{"compound": "HfSnO₄", "space_group": "No. 30", "method": "HSE06", "formation energy [eV/atom]": -2.63}
{"compound": "NaFeCl₄", "space_group": "No. 19", "method": "r2SCAN+rVV10", "magnetic moment [μB/atom]": 0.00}
{"compound": "BeMnSiO4", "space_group": "P21", "method": "r2SCAN+U", "largest atomic moment [μB]": 4.15, "magnetisation [T]": 0.00, "lead of parallel spins over the best other order [meV per magnetic atom]": -23}
{"compound": "CeAu₂Sn", "space_group": "No. 225", "method": "r²SCAN", "largest atomic moment [μB]": 0.92, "magnetisation [T]": 0.00, "size of the spin polarisation at Fermi level [%]": 0.0, "lead of parallel spins over the best other order [meV per magnetic atom]": -12}